Computed values

Fe2NiSn (P4/mmm), on the lattice of Ir2NiSn / LDA+SOC / net magnetization 1.19 μB per atom
CdMnS2 (Cm) / GGA-PBEsol / net magnetization 0.00 μB per atom
Ta2Mn2Cr3Ru (Pmmm) / PBEsol+SOC (remark: doubtful) / net magnetization 0.26 μB per atom
Cr₃Fe₅ (Cmmm), -2% biaxial strain in the (001) plane / r²SCAN (remark: doubtful) / net magnetization 0.73 μB per atom